DFT results

At the PBE0-D3(BJ)//ωB97X-D3(BJ) level, the gas-phase dissociative ionization e⁻ + InMe(vinyl) → InMe⁺ + C2H3 + 2 e⁻ (remark: not checked against measurements) shows a thermochemical reaction threshold ΔE(0 K) of 8.73 eV.
At the harmonic transition-state theory on r2SCAN+rVV10//rev-vdW-DF2 level, the Mo(110) surface reaction step Al(CH3)2(s) + MoF5(s) → Al(CH3)2F(s) + MoF4(s), with (s) denoting an adsorbed surface species (remark: the same calculation in rev-vdW-DF2 missed its lab check on barriers; only an estimate, as no saddle converged) shows a base-10 logarithm of the per-site forward rate constant in s⁻¹ at 200 °C and unit coverages of 12.6, a base-10 logarithm of the per-site forward rate constant in s⁻¹ at 300 °C and unit coverages of 12.5 and a base-10 logarithm of the per-site forward rate constant in s⁻¹ at 400 °C and unit coverages of 12.5.
According to ωB97M-V without VV10//ωB97X-D3(BJ), gaseous GeHF2 (name: difluorogermyl radical) has a μ of 2.64 D.
According to PBE0-D3(BJ)//ωB97X-D3(BJ), the gas-phase dissociative ionization e⁻ + WO2Et2 → W(O)Et2 + O⁺ + 2 e⁻ (remark: not checked against measurements; a ground state's spin is unsure) has a thermochemical reaction threshold ΔE(0 K) of 21.39 eV.
At the RPBE//rev-vdW-DF2 level, HF(ads) → F(ads) + H(ads) over Ru(0001) at 3.9 nm⁻² CO precoverage (cell cross-section 1.02 nm^2) shows a reverse reaction barrier with respect to separately adsorbed products of 1.02 eV.
At the r2SCAN on r2SCAN+rVV10 geometries level, one Ne atom in normal-density SiO2 continuous random network generated by bond switching (at the bottleneck of one simulation cell, centered 2.52 Å from the nearest atom of the unperturbed glass, shortest guest–host contact Ne···O 2.59 Å) (remark: the same calculation in r2SCAN+rVV10 missed its lab check on average over such films; the glass is a bond-switching model) shows a permeation energy barrier ΔE_perm (top of the easiest pathway through the glass, with the free gas as zero) of 0.08 eV and a migration energy E_m (deepest site to the peak of the lowest-barrier path across the glass) of 0.14 eV.
At the optB88-vdW//rev-vdW-DF2 level, SiClN(CH3)2* → SiN(CH3)2* + Cl* on the Si-terminated (10-11) surface of hexagonal MoSi2 (remark: not checked against measurements) shows a reaction energy E_rxn, non-interacting separate adsorbates of -0.24 eV.
According to RPBE on rescaled r2SCAN geometries, a suspended 0.55 nm diameter [110]-oriented nanowire of CoSi (P213, #198) (14 atoms per unit cell, composition Co7Si7) (remark: partly reconstructed from the ideal cut) has a maximum atomic magnetic moment of 1.51 Bohr magnetons, a lowest signed atom-resolved magnetic moment (positive along the largest moment) of -0.03 Bohr magnetons and a signed sum of atomic magnetic moments in the 14-atom cell of 6.73 Bohr magnetons.
At the HSE06 on r2SCAN geometries level, an O atom (neighbours Ga at 1.86 Å (which has 4 O), Ga at 1.90 Å (4 O), In at 2.26 Å (6 O); 2.5 Å from the defect) at interstitial H (charge -1; as H on metal; nearest metals Ga at 1.7 Å, Ga at 1.7 Å, Ga at 2.8 Å, Ga at 3.1 Å and Zn at 3.3 Å) in amorphous In-Ga-Zn-O (In:Ga:Zn = 2:1:1) (remark: such values missed their lab check; a learned potential made the glass; usually not the lowest form at this charge) shows a C_Q (e²qQ/h) of ¹⁷O of 4.82 MHz and a quadrupole asymmetry parameter η of 0.29.
At the r2SCAN+rVV10 level, H2 adsorbed on a full inhibitor layer of ethanol (bound by EtOH → C2H5O* + ½ H2; 6.7 per nm²) on TiN (100), bare (simulation cell cross-section 1.78 nm²) shows a shortest distance from the molecule's H to the surface's Ti of 2.12 Å and a Bader charge of the adsorbate of -0.01 e.
At the ωB97X-D3(BJ) level, gaseous Zn(NHMe)2 (name: bis(methylamido)zinc) shows a zero-point energy of 2.912 eV.
At the HISS level, an O vacancy with added 2 H near the interface of amorphous Al2O3 on amorphous InGaZn4O7 (1.9 Å into the amorphous Al2O3 from interface 1) (remark: one site in one model; not checked against measurements) shows a binding energy of 2 H relative to free atoms (positive = bound), in charge state 0 before and after of 5.99 eV.
At the B3LYP-D4/C-PCM level, the fourth transition state in the aqueous cleavage of the Si-N bond of Si(NH2)3-NHSiH3 (a cluster model of silicon nitride) by H3PO4 (3 further explicit waters, etchant at 1 mol/L, associative path; at this point: 2 H transfers) shows an internuclear distance of the scissile Si–N bond to the leaving group of 1.988 Å and an absolute value of the imaginary frequency of 677 cm-1.
According to r2SCAN+rVV10, polar orthorhombic (Pca21) Hf0.5Zr0.5O2 with Pb on 3.12% of the cation sites and compensating vacancies on 1.56% of the O sites (unstressed, one Zr16Hf15PbO63 SQS, +P to −P along the lowest unconstrained path located, 32 f.u. switched) (remark: the saddle is unconfirmed) has a volume per cation at the transition state of 33.69 Å³ and a computed E_gap (at the transition state) of 3.63 eV.
At the HSE06 on r2SCAN geometries level, an O atom (of a hydroxyl; neighbours Zn at 1.92 Å (which has 4 O), Zn at 2.03 Å (4 O), Zn at 2.14 Å (4 O); H at 0.993 Å; 0.99 Å from the defect) at interstitial H (charge -1; as a hydroxyl; nearest metals Zn at 2.4 Å, Zn at 2.4 Å, Zn at 2.6 Å, Zn at 2.6 Å and Zn at 2.7 Å) in amorphous Ga-Zn-O with Ga:Zn = 1:5 (remark: such values missed their lab check; a learned potential made the glass; metals trap two of the electrons, and in HSE06 such forms are almost never as stable as charge +1; includes a lasting rearrangement of the glass) shows a C_Q (e²qQ/h) of ¹⁷O of -5.07 MHz and a quadrupole asymmetry parameter η of 0.76.
At the rev-vdW-DF2//r2SCAN+rVV10 level, the reaction Al* + 3 F* + SiH4(g) → Al vacancy + AlHF2(g) + SiH3F(g) at a top Al atom (originally bonded to 3 F and 3 O) on F-terminated α-Al2O3(0001) (10.2 F/nm²) (reconstructed surface, 1.37 nm² cell) (remark: r2SCAN+rVV10 missed its lab check on which materials etch; the starting site has a lower form; the surface has many rebuilt forms, and lower ones may exist) shows a ΔE_overall per atom removed of 4.44 eV.
According to B2GP-PLYP-D3(BJ)//ωB97X-D3(BJ), the gas-phase dissociative electron attachment e⁻ + ZrCp → Zr + Cp⁻ (remark: not checked against measurements; a ground state's spin is unsure; an atom's spin-orbit lowering may be too small) has a thermochemical reaction threshold ΔE(0 K) of 2.26 eV.
At the RPBE//rev-vdW-DF2 level, NH3 on F-precovered Ir(111) (7.8 F/nm²) (cell cross-section 1.03 nm^2) (remark: the same calculation in rev-vdW-DF2 missed its lab check on clean surfaces) shows an adsorption energy E_ads (negative = bound) of -1.98 eV and a ΔΔE_ads vs. clean surface (positive = weaker binding) of -1.24 eV.
At the rev-vdW-DF2 level, the CCN adsorbate on the Al/Sc-terminated Al3Sc(111) facet (remark: this method missed its lab check) shows a reaction energy to form it from the gases CH4, NH3 and H2 of 3.26 eV.
At the RPBE//rev-vdW-DF2 level, the reaction Rh(CH2CHCCH2)(Cp)* → Rh(Cp)* + CH2CHCCH2* on Rh(211) (remark: this method puts whole depositions too far uphill) shows a reaction energy E_rxn, non-interacting separate adsorbates of -0.14 eV.
At the ωB97M-V//ωB97X-D3(BJ) level, the gas-phase dissociation CH3Cl → CH3 + Cl (remark: not checked against measurements) shows a BDE(0 K) of 3.59 eV.
According to rev-vdW-DF2//r2SCAN+rVV10, the reaction Cl* + H* → HCl(g) (recombinative desorption) at the two atoms of one dimer (Si-Cl and Si-H) on otherwise H-covered Si0.5Ge0.5(001)-2×1 (2.46 nm² cell) (remark: not checked against measurements; one random arrangement of the alloy) has a ΔE_rxn (separated products) of 2.72 eV.
According to PBE0-D3(BJ), the gas-phase reaction Ti(SiMe3)(OMe)3 → Ti(OMe)3 + SiMe3 (remark: not checked against measurements) has a bond dissociation energy at 298 K (as an enthalpy) of 189.2 kJ mol⁻¹ and an entropy change of the reaction at 298 K and 1 bar of 208 J/(mol K).
According to r2SCAN+rVV10, a surface O atom (bonded to Zn and 2 Ga, and to Zn of the adsorbate; 0.6 Å below the adsorbate-free surface's top heavy atom) beside the adsorbed product of the step O-H* + ZnEt2 → O-ZnEt* + C2H6 on amorphous InGaZnO4 with 6.9 OH groups/nm² (adsorption density 0.86 nm⁻²) (remark: one small patch, and a learned potential made the glass; the surface is metastable, as it has a lower form; the product may have lower forms) has a d(O–Zn) of 1.91 Å, a length of the shortest oxygen–gallium bond of 1.93 Å, a maximum O–Ga bond length of 2.04 Å and a distance from surface O to the bonded Zn atom of the adsorbate of 2.12 Å.